Calculated properties

an O vacancy with added S near the interface of amorphous ZrO2 on amorphous Al2O3, 0.1 Å into the amorphous Al2O3 from interface 1 | DFT-HSE06 (remark: one site in one model; includes a wider rearrangement of the stack; a lower structure may be missing; not checked against measurements) | passivation energy E_pass (orthorhombic S₈ reference, negative = exothermic) at midgap Fermi level of amorphous ZrO₂ 0.92 eV | energy of the passivation reaction with H₂S that releases H₂ (negative = exothermic), EF at midgap of amorphous ZrO₂ 1.34 eV
V_O with added S near the a-HfO₂/a-In₂O₃ interface, distance from interface 1 into the amorphous In₂O₃: 0.6 Å | DFT-HSE06 (remark: one site in one model; a lower state of another sort isn't counted; a lower structure may be missing; the passivant doesn't stay bonded at the defect; includes a wider rearrangement of the stack; not checked against measurements) | passivation energy E_pass (orthorhombic S₈ reference, negative = exothermic) at midgap Fermi level of amorphous In₂O₃ -3.40 eV | energy of the passivation reaction with H₂S that releases H₂ (negative = exothermic), EF at midgap of amorphous In₂O₃ -2.98 eV
V_O–S complex near the o-Hf₀.₅Zr₀.₅O₂(100)/a-SiO₂ interface, 0.7 Å beyond interface 1, inside orthorhombic Hf₀.₅Zr₀.₅O₂ | DFT-r2SCAN (remark: one site in one model; a lower state of another sort isn't counted; not checked against measurements) | passivation reaction energy (negative if exothermic) exchanging atoms with orthorhombic S8 (Fermi level at mid-gap of orthorhombic Hf0.5Zr0.5O2) 0.96 eV | passivation reaction energy (negative if exothermic) from H2S, releasing H2 (Fermi level at mid-gap of orthorhombic Hf0.5Zr0.5O2) 1.24 eV